Formula & Symmetry & System & Functional & Remark & Result & observed \\
\hline
Pb$_{3}$O$_{4}$ & Pbam, orthorhombic & - & DFT (r2SCAN) & - & computed lowest direct band-gap energy E$_{dir}$ 1.904 eV & - \\
Pt3Ag & I4/mmm & Mg substituting for Ag, 1 in 8 & PET-MAD-S 1.6 (machine-learned potential) & - & energy of substitution -2.29 eV & - \\
In$_{3}$CuCa$_{3}$Si$_{2}$ & P31m, trigonal & - & DFT (r2SCAN) & - & lattice parameter a 7.263 Å; c-axis length 4.414 Å & - \\
Ga$_{3}$RhCa(100) slab & I4mm, tetragonal & film thickness 6.3 Å & r2SCAN+rVV10 & - & E$_{surf}$ 1.22 J m-2 & - \\
ZrBrCl & - & neutral Br-on-Cl antisite in a sheet, 36-atom cell, from the pure elements & DFT (PBEsol) & - & ΔE$_{f}$ 0.36 eV & - \\
AuCoTi$_{2}$ & P2$_{1}$/m, monoclinic & - & DFT (r2SCAN) & - & computed energy band gap 0.00 eV & - \\
CrB-type ScSi & Cmcm, orthorhombic & - & r2SCAN+D3(BJ)-ATM & - & near-Fermi-level density of states (DOS, window half-width ≈ 0.2 eV) 0.478 states/eV per atom; mean Fermi velocity ⟨v$_{F}$⟩ 4.654 10⁵ m/s & - \\
Mo$_{13}$W$_{2}$ & P$\bar{1}$, triclinic & - & r2SCAN+SOC & - & near-Fermi-level density of states (DOS, window half-width ≈ 0.4 eV) 0.564 states/eV per atom & - \\
Ga3Al2AsP3Sb & C2 & - & DFT (r2SCAN) & - & computed energy band gap 1.12 eV & - \\
TiWSi$_{2}$C$_{4}$(11$\bar{2}$0) slab & P3m1, trigonal & film thickness 6.3 Å & DFT (r2SCAN) & - & VBM depth below vacuum 4.37 eV & - \\
GaO(010) slab & Immm, orthorhombic & film thickness 4.0 Å & SCAN+rVV10 & - & computed lowest direct band-gap energy E$_{dir}$ 2.883 eV & - \\
WTaZr$_{3}$C$_{5}$ & Cm, monoclinic & - & vdW-DF-C09 & - & near-Fermi-level density of states (DOS, window half-width ≈ 0.4 eV) 0.275 states/eV per atom & - \\
MnRbP(100) slab & P4/nmm, tetragonal & film thickness 13.4 Å & DFT (PBEsol) & - & E$_{surf}$ 0.68 J m-2 & - \\
InLiSe$_{2}$(11$\bar{2}$0) slab & R$\bar{3}$m, rhombohedral & film thickness 11.7 Å & PET-OMAD-S (machine-learned potential) & - & E$_{surf}$ 0.47 J m-2 & - \\
ordered GeS$_{0.375}$Se$_{0.625}$ & Pm, monoclinic & $\mathrm{As_{S}}$ (site 2 of 3), substituted fraction x = 1/6 & rVV10 & - & energy of substitution 1.53 eV & - \\
YSn2 & Fddd & - & hybrid DFT (HSE06) & - & V/N 28.4 A^3/atom & - \\
NiLa$_{5}$Te$_{2}$(010) slab & Pbam, orthorhombic & film thickness 6.3 Å & hybrid DFT (HSE06) & - & workfunction 2.84 eV & - \\
ZnCu$_{2}$SiSSe$_{3}$(010) slab & Cm, monoclinic & film thickness 7.7 Å & hybrid DFT (HSE06) & - & computed lowest direct band-gap energy E$_{dir}$ 2.325 eV & - \\
SrAgBiSe3 & P21/m & neutral Se vacancy (next to 1 Ag, 2 Bi and 3 Sr), 24-atom cell & EV93 & - & computed largest gap near E$_{F}$ 1.349 eV; computed HOMO-LUMO energy gap ΔE$_{HL}$ 1.349 eV & - \\
Ir$_{2}$Ti$_{2}$Ca(100) slab & I4/mmm, tetragonal & film thickness 6.3 Å & DFT (r2SCAN) & - & nearest-neighbor distance averaged over all atoms 2.589 Å; slab thickness d between the centres of the outermost atoms 4.144 Å; smallest interatomic separation 2.395 Å & - \\
VPO5 & P4/nmm & sheet, 1 layer & DFT (LDA) & - & hole conductivity effective mass (directional harmonic mean) 1.531 m_0 & - \\
K₂NaCdF₆ & No. 87 & Cd-site Al (Al(Cd)), 1-in-4 replacement & DFT (LDA) & doubtful: it includes the strain energy of another functional's geometry & energy of substitution -9.38 eV & - \\
PtFeSc$_{2}$ & Fm$\bar{3}$m, cubic & neutral $\mathrm{V_{Fe}}$, supercell of 32 atoms & v2-sregTM & - & near-Fermi-level density of states (DOS, window half-width ≈ 0.4 eV) 0.616 states/eV per atom; spin polarization near E$_{F}$ 1.46 %; largest local magnetic moment (spin contribution) 1.039 Bohr magnetons & - \\
NiAs-type TiSe & P63/mmc & Ag substituting for Ti, 1 in 18 & DFT (r2SCAN) & - & lattice parameter a 3.495 Å; c-axis length 6.658 Å; mean dopant-site bond length (CN = 6) 2.698 Å; atomic volume change ΔΩ/Ω$_{0}$ 2.623 % & - \\
Ta$_{5}$Ti$_{2}$(100) slab & I4/mmm, tetragonal & film thickness 4.9 Å & hybrid DFT (HSE06) & - & computed energy band gap 0.00 eV & - \\
Al$_{2}$Cu$_{2}$PtRhTi$_{2}$ & P$\bar{4}$m2, tetragonal & neutral $\mathrm{V_{Cu}}$ (site 1 of 2), supercell of 32 atoms & hybrid DFT (HSE06) & - & near-Fermi-level density of states (DOS, window half-width ≈ 0.4 eV) 0.472 states/eV per atom & - \\
Rh$_{12}$Ce$_{4}$Si & Im$\bar{3}$m, cubic & neutral $\mathrm{V_{Ce}}$, supercell of 34 atoms & hybrid DFT (HSE06) & - & near-Fermi-level density of states (DOS, window half-width ≈ 0.4 eV) 0.721 states/eV per atom & - \\
WNb$_{5}$CN$_{5}$ & Cm, monoclinic & neutral $\mathrm{V_{Nb}}$ (site 1 of 5), 36-atom supercell, referenced to the pure elements & hybrid DFT (HSE06) & doubtful: it includes the strain energy of another functional's geometry & ΔE$_{f}$ 3.36 eV & - \\
ordered Ba$_{0.5}$Sr$_{0.5}$F & R$\bar{3}$m, rhombohedral & - & DFT (PBEsol) & - & K$_{0}$ 37 GPa & - \\
In5Al3As8 & Pm & neutral In-on-As antisite (site 3 of 8), 32-atom cell, from the pure elements & DFT (r2SCAN) & doubtful & ΔE$_{f}$ 2.64 eV & - \\
Zn$_{3}$Cd$_{2}$S$_{2}$Se$_{3}$ & Imm2, orthorhombic & $\mathrm{Sb_{Zn}}$ (next to 2 S and 2 Se), substituted fraction x = 1/9 & TASK & - & total magnetic moment per cell 1 Bohr magnetons; largest local magnetic moment (spin contribution) 0.292 Bohr magnetons & - \\
CuPt-ordered GaP$_{0.5}$As$_{0.5}$(11$\bar{2}$0) slab & - & film thickness 3.9 Å & DFT (r2SCAN) & - & computed energy band gap 2.03 eV & bulk GaP0.5As0.5 (alloy, F-43m): band gap 2.05 eV \\